Computed values

transition-state theory with Eckart tunneling on PW6B95-D3(BJ)//ωB97X-D3(BJ) predicts that the gas-phase formation of HfHF₃ and SiHCl₂F from HfF₄ and SiH₂Cl₂ via ligand exchange (remark: not checked against measurements) has a log10 k at 100 °C (high-pressure limit, k in cm³ molecule⁻¹ s⁻¹) of -23.5, a log10 k at 200 °C (high-pressure limit, k in cm³ molecule⁻¹ s⁻¹) of -21.7, a log10 k at 300 °C (high-pressure limit, k in cm³ molecule⁻¹ s⁻¹) of -20.5 and a log10 k at 400 °C (high-pressure limit, k in cm³ molecule⁻¹ s⁻¹) of -19.6.
transition-state theory with Eckart tunneling on ωB97M-V//ωB97X-D3(BJ) predicts that the gas-phase formation of SiCl(OCH₃)₃ and SiH₂ClOCH₃ from Si(OCH₃)₄ and SiH₂Cl₂ via ligand exchange (remark: not checked against measurements; part of the path wasn't followed, so the barrier may be higher) has a log10 k at 100 °C (high-pressure limit, k in cm³ molecule⁻¹ s⁻¹) of -28.2, a log10 k at 200 °C (high-pressure limit, k in cm³ molecule⁻¹ s⁻¹) of -25.6, a log10 k at 300 °C (high-pressure limit, k in cm³ molecule⁻¹ s⁻¹) of -23.8 and a log10 k at 400 °C (high-pressure limit, k in cm³ molecule⁻¹ s⁻¹) of -22.5.
transition-state theory with Eckart tunneling on PW6B95-D3(BJ)//ωB97X-D3(BJ) predicts that the gas-phase reaction Mo(CO)5 + Si(NH2)(OSiH3)3 → MoH(NHSi(OSiH3)3)(CO)5 (second reactant: a molecular model of an amino group on oxide; surface modeled: silicon oxynitride) (remark: not checked against measurements; the pair has a much lower bound form, so the molecule may stay on the site instead) has a log10 k at 100 °C (high-pressure limit, k in cm³ molecule⁻¹ s⁻¹) of -27.8, a log10 k at 200 °C (high-pressure limit, k in cm³ molecule⁻¹ s⁻¹) of -25.5, a log10 k at 300 °C (high-pressure limit, k in cm³ molecule⁻¹ s⁻¹) of -23.9 and a log10 k at 400 °C (high-pressure limit, k in cm³ molecule⁻¹ s⁻¹) of -22.7.
transition-state theory with Eckart tunneling on PBE0-D3(BJ)//ωB97X-D3(BJ) gives the gas-phase addition reaction Ru[C(CH2)3](CO)₂ + NH₃ → RuH(NH₂)[C(CH2)3](CO)₂ (tmm: trimethylenemethane) (remark: the same calculation in ωB97M-V missed its lab check on rates; may be far slower at low pressure; the pair may be trapped as a complex) a log10 k at 100 °C (high-pressure limit, k in cm³ molecule⁻¹ s⁻¹) of -26.8, a log10 k at 200 °C (high-pressure limit, k in cm³ molecule⁻¹ s⁻¹) of -24.0, a log10 k at 300 °C (high-pressure limit, k in cm³ molecule⁻¹ s⁻¹) of -22.1 and a log10 k at 400 °C (high-pressure limit, k in cm³ molecule⁻¹ s⁻¹) of -20.8.
transition-state theory with Eckart tunneling on CCSD(T)//ωB97X-D3(BJ) predicts that the gas-phase abstraction TiCl4 + H → TiCl3 + HCl (remark: not checked against measurements; its basis overbinds saddles with such heavy atoms, so the barrier is probably too low) has a log10 k at 100 °C (high-pressure limit, k in cm³ molecule⁻¹ s⁻¹) of -14.0, a log10 k at 200 °C (high-pressure limit, k in cm³ molecule⁻¹ s⁻¹) of -13.2, a log10 k at 300 °C (high-pressure limit, k in cm³ molecule⁻¹ s⁻¹) of -12.5 and a log10 k at 400 °C (high-pressure limit, k in cm³ molecule⁻¹ s⁻¹) of -12.1.
transition-state theory with Eckart tunneling on PW6B95-D3(BJ)//ωB97X-D3(BJ) gives vapor-phase SiH₄ addition to WOF₄ producing W(SiH₃)(OH)F₄ (remark: not checked against measurements; may be far slower at low pressure) a log10 k at 100 °C (high-pressure limit, k in cm³ molecule⁻¹ s⁻¹) of -41.2, a log10 k at 200 °C (high-pressure limit, k in cm³ molecule⁻¹ s⁻¹) of -35.3, a log10 k at 300 °C (high-pressure limit, k in cm³ molecule⁻¹ s⁻¹) of -31.4 and a log10 k at 400 °C (high-pressure limit, k in cm³ molecule⁻¹ s⁻¹) of -28.5.
transition-state theory with Eckart tunneling on r2SCAN-D4//ωB97X-D3(BJ) gives the gas-phase reaction Al(CH3)3 + cyclo[NHSiH2NHSiH2] → Al(cyclo[NSiH2NHSiH2])(CH3)2 + CH4 (second reactant: a molecular model of a silazane ring of two Si; surface modeled: silicon nitride) (remark: not checked against measurements; a structure keeps a stray imaginary mode) a log10 k at 100 °C (high-pressure limit, k in cm³ molecule⁻¹ s⁻¹) of -13.4, a log10 k at 200 °C (high-pressure limit, k in cm³ molecule⁻¹ s⁻¹) of -13.7, a log10 k at 300 °C (high-pressure limit, k in cm³ molecule⁻¹ s⁻¹) of -13.9 and a log10 k at 400 °C (high-pressure limit, k in cm³ molecule⁻¹ s⁻¹) of -13.9.
transition-state theory with Eckart tunneling on r2SCAN-D4//ωB97X-D3(BJ) predicts that the gas-phase reaction CoCp(CO) + B(OH)(OSiH3)2 → CoH(OB(OSiH3)2)Cp(CO) (second reactant: a molecular model of boron's hydroxyl; surface modeled: silica) (remark: not checked against measurements; needs a change of spin, so may be far slower) has a base-10 logarithm of the bimolecular rate constant in cm³ molecule⁻¹ s⁻¹ for the singlet path at 100 °C in the high-pressure limit of -22.2, a base-10 logarithm of the bimolecular rate constant in cm³ molecule⁻¹ s⁻¹ for the singlet path at 200 °C in the high-pressure limit of -21.1, a base-10 logarithm of the bimolecular rate constant in cm³ molecule⁻¹ s⁻¹ for the singlet path at 300 °C in the high-pressure limit of -20.3 and a base-10 logarithm of the bimolecular rate constant in cm³ molecule⁻¹ s⁻¹ for the singlet path at 400 °C in the high-pressure limit of -19.7.